First-principles data

r²SCAN+rVV10 run on hydrogen-terminated silicon (100)-(2×1) with one hydrogen atom at each end of every dimer, band of the skeletal bend at C bonded to three C and N (mixed with the motion of the slab's own bonds; the lower in wavenumber of 2 such; 3 modes per cell) at the reacting site after the step Si-H* + Mo(NtBu)2(NMe2)2 → Si-Mo(NtBu)2(NMe2)* + HNMe2, 1.2 nm² cell (remark: the product may have lower forms) finished: lower end of the band's harmonic frequency range = 362 1/cm, highest harmonic normal-mode frequency within the band = 379 1/cm
r²SCAN+rVV10 run on (0001) face of beta-Si3N4 carrying 6.0 NH2 sites and 6.0 NH sites per nm², band of the umbrella of CH3 bonded to N (2 modes per cell) at the reacting site after the step N-Hf(NH2)(NMe2)2* + NH3 → N-Hf(NH2)2(NMe2)* + HNMe2 (earlier: Hf(NMe2)4 binds at N-H and loses NMe2 as HNMe2, then NH3 replaces the grafted group's NMe2 with NH2, releasing HNMe2), 1.5 nm² cell (remark: such values missed their lab check in r2SCAN+rVV10; the product may have lower forms) finished: lower end of the band's harmonic frequency range = 1422 1/cm, highest harmonic normal-mode frequency within the band = 1448 1/cm
r²SCAN+rVV10 run on α-cristobalite SiO2(101) with 4.9 single silanols per nm², band of the O-H stretch of weakly hydrogen-bonded OH bonded to Si (the higher in wavenumber of 2 such; 2 modes per cell) at the reacting site after the step O-H* + HfCp2Me2 → O-Hf(C5H5)2Me* + CH4, 1.6 nm² cell (remark: such values missed their lab check in r2SCAN+rVV10; the product may have lower forms) finished: lower end of the band's harmonic frequency range = 3714 1/cm, highest harmonic normal-mode frequency within the band = 3727 1/cm, harmonic wavenumber for polarization perpendicular to the surface = 3726 1/cm, harmonic vibrational frequency (E ∥ surface) = 3720 1/cm
r²SCAN+rVV10 run on OH-terminated amorphous InGaZnO4 (6.9 OH nm⁻²), band of the antisymmetric C-H stretch of CH3 bonded to C (mixed with the antisymmetric C-H stretch of CH2 bonded to C and Zn; 3 modes per cell) at the reacting site after the step O-H* + ZnEt2 → O-ZnEt* + C2H6, 1.2 nm² cell (remark: such values missed their lab check in r2SCAN+rVV10; one small patch, and a learned potential made the glass; noisy force constants; the product may have lower forms) finished: lower end of the band's harmonic frequency range = 3053 1/cm, highest harmonic normal-mode frequency within the band = 3076 1/cm, harmonic wavenumber for polarization perpendicular to the surface = 3053 1/cm, harmonic vibrational frequency (E ∥ surface) = 3074 1/cm